Calculations on MgNi2F6 (space group P42/mnm) (ion: F, by: vacancy, directions: 3) with r2SCAN (on a learned potential's structures, which DFT didn't relax again where its forces were small, with any size correction from that potential's own relaxations) yield a 3D F vacancy migration barrier of 0.893 eV.
Calculations on tetragonal Cs₃W₂N₅ (space group I4₁) with DFT (r2SCAN) yield a mean atomic volume of 23 Å³/atom.
With DFT (r2SCAN), we obtain for Ru4Ir3 (space group P63/m) an enthalpy of formation of 0.0 eV per atom.
With DFT (r2SCAN), we obtain for orthorhombic Y₂Ru₂Si (space group Immm) a magnetic moment per atom of 0.0 Bohr magnetons per atom.
Calculations on the (111) L21 Ru₂FeSn surface with DFT (r2SCAN) yield a surface energy of 2.3 J/m^2.
With r2SCAN+rVV10, we obtain for NaAgBi (space group P-6m2) an enthalpy of formation of -0.2 eV per atom.
With r2SCAN+rVV10, we obtain for orthorhombic molybdenum tetraboride (space group Immm) a bulk modulus K of 290 GPa.
With DFT (r2SCAN), we obtain for monoclinic Ba₃CuGa₂ (space group C2/c) a D_calc of 5.11 g/cm³, an energy above the lowest-energy combination of other phases of 27 meV per atom, an E_coh of 2.93 eV per atom and a density of states at the Fermi level of 0.70 per eV per atom.
With HSE06+D3, we obtain for trigonal InGa₃₅Se₃₆ (space group P3m1) a mean atomic volume of 24 Å³/atom.
Calculations on the (012) monoclinic Hf₂CoP surface (space group P2₁/m) (treated as non-magnetic) with DFT (r2SCAN) yield a work function φ of 4.0 eV.
Calculations on the (102) tetragonal Ca₃YPt₄ surface (space group I4/mmm) with DFT (r2SCAN) yield a surface energy of 1.0 J/m^2.
With DFT (r2SCAN), we obtain for Ruddlesden–Popper Ca₃Mn₂O₇ (space group Cmc2₁) a surface area fraction of the dominant form on the equilibrium crystal shape of 39 % and an average surface energy of the equilibrium crystal shape of 1.16 J/m^2.
With DFT (r2SCAN), we obtain for the dilute limit of Ga doping in cubic cobalt (space group P4₁32) a solution energy of Ga on the Co site of -0.18 eV, a solution energy of Ga on the Co site at saturation of 0.20 eV and a relaxation volume of Ga on the Co site of 3.5 Å3.
With r2SCAN+rVV10, we obtain for tetragonal Mg₄CdSe₅ (space group I4̄) a magnetic moment per atom of 0.0 Bohr magnetons per atom.
With DFT (PBEsol), we obtain for the (010) monoclinic Nb₂VC₂ surface (space group C2/m) a surface energy of 2.3 J/m^2.
Calculations on the (510) monoclinic Fe₇Ga₃ surface (space group C2/m) with DFT (r2SCAN) yield an adsorption energy E_ads of H at the r2SCAN level of -0.89 eV, a ΔE_CH₃* (r2SCAN) of 0.10 eV and an atomic hydrogen adsorption energy minus CH₃ adsorption energy from the r²SCAN meta-GGA of -1.00 eV.
With DFT (r2SCAN), we obtain for monoclinic Ag₃P₁₁ (space group Cm) an enthalpy of formation of -0.1 eV per atom.
With DFT (r2SCAN), we obtain for the (210) TiNiSi-type TiPtGe surface a work function φ of 4.6 eV.
Calculations on KTP-type KSnO(AsO₄) with hybrid DFT (HSE06) yield a calculated direct gap Eg^dir of 4.31 eV, a calculated band gap with SOC of 4.31 eV, a D_calc of 4.16 g/cm³ and an energy above the lowest-energy combination of other phases of -17 meV per atom.
Calculations on SrCa3O4 (space group R-3m) with r2SCAN+rVV10 yield a magnetic moment per atom of 0.0 Bohr magnetons per atom.
With DFT (r2SCAN), we obtain for orthorhombic Pr₂PtO₄ (space group Cmce) (remark: 4f levels left out) a calculated bandgap of 0.9 eV.
Calculations on cubic RuGe₆₃ (space group P4̄3m) with DFT (r2SCAN) yield a bulk modulus K of 72 GPa.
With DFT (r2SCAN), we obtain for triclinic Sc₇W₁₂ReO₄₈ (space group P1) (remark: the magnetic order is undecided) a max. atomic moment of 0.92 μB, a saturation magnetic polarisation Js of 0.02 T and an energy advantage of parallel spin alignment over the best alternative arrangement of 0.0 meV per magnetic atom.
With r2SCAN, against HSE06's band edges, we obtain for interstitial P in Cu2Al2TeS3 (space group C2) a defect donor level below the conduction band edge of 1.53 eV, an acceptor ionization energy of 1.45 eV and a distance of the deepest charge transition level from the closer band edge of 0.93 eV.